Calculated properties

We ran r2SCAN meta-GGA on Ge substituting for La (GeLa) in rhombohedral perovskite lanthanum aluminium oxide and found that its nearest-neighbour distance d_NN of Ge (neighbour: O), charge +1 is 1.88 Å, its off-centre displacement of the Ge atom at charge +1 is 1.06 Å, its nearest-neighbour distance d_NN of Ge (neighbour: O), charge -1 is 2.07 Å and its off-centre displacement of the Ge atom at charge -1 is 0.57 Å.